Computed values

compound, space group, functional, remark, result
RbZnGaBr6, P312, vdW-DF3-opt2, doubtful, harmonic mean of the directional hole effective masses 1.360 m₀
InGa3TeSe2S, Cm, rVV10, -, "harmonic mean of the directional hole effective masses 0.271 m₀; VRH shear modulus G 14.74 GPa; VRH-averaged elastic modulus E 37.59 GPa; highest Γ-point phonon frequency of the simulation cell 281.6 cm-1; E_mix (ref. In4TeSe2S and Ga4TeSe2S, both Cm) 8.484 meV atom⁻¹; Poisson's ratio (Voigt–Reuss–Hill average) 0.275"
Pb3ZnSTe2Se, Pm, DFT (LDA), -, "harmonic mean of the directional hole effective masses 0.184 m₀; E_mix (ref. Pb3ZnSTe3 and Pb3ZnSSe3, both Amm2) 13.20 meV atom⁻¹"
CsRbK2Br4, P2/m, DFT-PBEsol, -, harmonic mean of the directional hole effective masses 1.467 m₀; VRH shear modulus G 7.00 GPa; VRH-averaged elastic modulus E 18.01 GPa; Poisson's ratio (Voigt–Reuss–Hill average) 0.286; polycrystalline longitudinal elastic wave velocity v_l 2.675 km s⁻¹
Rb2CaMgSb2, P-4m2, DFT (r2SCAN), doubtful, harmonic mean of the directional hole effective masses 0.893 m₀
PbMg2CdTeSSe2, P1, DFT-PBEsol, -, "harmonic mean of the directional hole effective masses 0.576 m₀; VRH shear modulus G 10.40 GPa; VRH-averaged elastic modulus E 28.15 GPa; highest Γ-point phonon frequency of the simulation cell 319.6 cm-1; E_mix (ref. PbCd3TeSSe2 and PbMg3TeSSe2, both Cm) 1.076 meV atom⁻¹; Poisson's ratio (Voigt–Reuss–Hill average) 0.353"
RbAgSi2, P4/mmm, r²SCAN+D3(BJ), -, harmonic mean of the directional hole effective masses 0.604 m₀
aluminum niobate (AlNbO4), F-43m, LDA+U, doubtful, harmonic mean of the directional hole effective masses 2.279 m₀